DFT results

| compound | space group | system | method | result |
|---|---|---|---|---|
| HfPt2S6 | R-3 | - | HSE06+D3(BJ) | computed smallest direct gap 2.243 eV; hole mass (harmonic mean over directions) 0.943 m_e |
| MgGaTlSe2Te2 | C2 | applied [001]–[010] shear of +3% | r2SCANh | computed smallest direct gap 1.351 eV |